Simulation summary

crystal	space group	system	functional	remark	result
rutile TiO2 with 2 Y for Ti and 1 O vacancy in 8 formula units	-	lowest arrangement found, (110) film clamped to the lattice of SnO2, space group Imm2, the ideal rutile cell's axes a ≤ b	PBEsol on r2SCAN+rVV10 geometries	not checked against measurements; for one orientation of the dopants	average titanium Born charge along a 5.17 e; average Born effective charge of Ti along the b axis 5.17 e; mean titanium Born dynamical charge along c 5.91 e; average yttrium Born charge along a 4.10 e; average Born effective charge of Y along the b axis 4.10 e; mean yttrium Born dynamical charge along c 4.69 e
layered hexagonal (held flat) ZnO with uncompensated vacancies on 2.08% of the O sites	-	Zn₄₈O₄₇ supercell, zero stress	DFT (LDA)	not checked against measurements	a lattice parameter 3.359 angstrom; lattice constant c 4.427 angstrom
the reaction O2* → 2 O* on Rh(211) precovered with 16.9 O per nm²	-	1.07 nm² cell	RPBE//rev-vdW-DF2	the surface itself rearranges; an adsorbed state may be short-lived; the layer has a lower arrangement that the search missed; may include a further rebuilding of the surface; the layer is metastable; the products may have a lower form, or attract	activation energy of the reverse reaction from the separately adsorbed products 1.05 eV
GaN:Gd (33.3 cat%), layered hexagonal structure with the layers fixed flat	-	zero stress, one Ga₃₂Gd₁₆N₄₈ special quasirandom structure (SQS)	r2SCAN+rVV10	not checked against measurements	E − Ewz 277.8 meV per formula unit
gaseous InEt	-	name: ethylindium	ωB97X-D3(BJ)	-	net atomic charge of indium in the Hirshfeld scheme 0.28 e; net Hirshfeld charge on the Et ligand -0.28 e
cadmium–iodine neutral-atom pair in isolation	-	lowest electronic state found, relative to the separated-atom limit	scalar-relativistic r2SCAN	not checked against measurements	interaction energy at a separation of 2.4 Å -1.072 eV; interaction energy at a separation of 2.6 Å -1.446 eV
amorphous Al2O3 with 7.2 OH per nm²	-	reaction O-H* + Mo(MeCp)(CO)2(NO) → O-Mo(CO)2(NO)* + MeCpH (Mo(MeCp)(CO)2(NO) = dicarbonyl(methylcyclopentadienyl)(nitrosyl)molybdenum) at a full inhibitor layer of acetylacetone (enol) (bound by Hacac + OH* → C5H7O2* + H2O; 3.6 per nm²), 1.11 nm² cell, gas at 10 Pa	transition-state theory on optB88-vdW//r2SCAN+rVV10	not checked against measurements; a surface atom is drawn up, over an unknown barrier; an unconfirmed saddle; one patch of a glass that a learned potential made; the slab has a lower form; with estimated vibrations	log10 of the site-normalized net reaction rate in s⁻¹ at 150 °C, with competing channels neglected -23.8; log10 of the site-normalized net reaction rate in s⁻¹ at 250 °C, with competing channels neglected -19.7; log10 of the site-normalized net reaction rate in s⁻¹ at 350 °C, with competing channels neglected -16.9
wurtzite ZnO	P6₃mc	substitutional zirconium impurity at the zinc site, in the q = +2 charge state	DFT (r2SCAN)	-	separation between the zirconium atom and each of its 3 nearest oxygen atoms 1.98 angstrom; k_stretch(Zr–O) for the 3 nearest O atoms 15.7 eV/Å²; Zr–O distance (4th nearest O atom) 2.00 angstrom; bond-stretching force constant k between Zr and its 4th closest O atom 14.4 eV/Å²
a single W adatom on Cu(110)	-	-	DFT (PBEsol)	the same calculation in r2SCAN+rVV10 missed its lab check on barriers; the adatom is metastable, as it's lower once it enters or rearranges the surface; functionals disagree on its spin	lowest hopping diffusion barrier 0.106 eV; hopping diffusion barrier along the second easiest direction 2.198 eV; activation barrier for atomic exchange between the adatom and the surface layer 0.106 eV
elementary step Mo(C₆H₆)₂* → Mo(C₆H₆)* + C₆H₆* over Mo(110) in the presence of 4.6 preadsorbed NH species per nm²	-	slab cell with a surface area of 1.75 nm²	harmonic transition-state theory on RPBE//rev-vdW-DF2	the saddle is mainly another motion than the bond's breaking; may be too fast, as any rise to the separated fragments isn't counted; the reactant is unbound in this method, so this means little	base-10 logarithm of the forward reaction rate constant in s⁻¹ at 200 °C 0.4; base-10 logarithm of the forward reaction rate constant in s⁻¹ at 300 °C 2.6; base-10 logarithm of the forward reaction rate constant in s⁻¹ at 400 °C 4.1
amorphous ternary oxide containing indium and gallium in a mole ratio of 3 to 1	-	O atom (bonded to 4 In; 3.58 Å from the defect) at interstitial H (charge -1; as a hydroxyl; nearest metals In at 2.5 Å, In at 2.5 Å, In at 2.8 Å, In at 3.0 Å and In at 3.1 Å)	DFT (r2SCAN)	such values missed their lab check; a learned potential made the glass; it may ionize in a larger cell; metals trap two of the electrons, and in HSE06 such forms are almost never as stable as charge +1; includes a lasting rearrangement of the glass	¹⁷O NMR quadrupolar coupling parameter C_Q 3.05 MHz; quadrupolar asymmetry 0.55
a-In–Ga–Zn–O with cation ratio In:Ga:Zn = 2:1:3	-	H atom (of a hydroxyl; nearest O at 0.974 and 2.09 Å; its O has Zn at 2.16 Å (which has 6 O), In at 2.19 Å (5 O), Zn at 2.28 Å (5 O)) at interstitial H (charge -1; as a hydroxyl; nearest metals Zn at 2.5 Å, Zn at 2.5 Å, Zn at 2.6 Å, In at 2.7 Å and In at 2.7 Å)	LAK on r2SCAN geometries	such values missed their lab check, which had only other elements; a learned potential made the glass; metals trap two of the electrons, and in HSE06 such forms are almost never as stable as charge +1; includes a lasting rearrangement of the glass	²H C_Q 0.269 MHz; quadrupolar asymmetry 0.04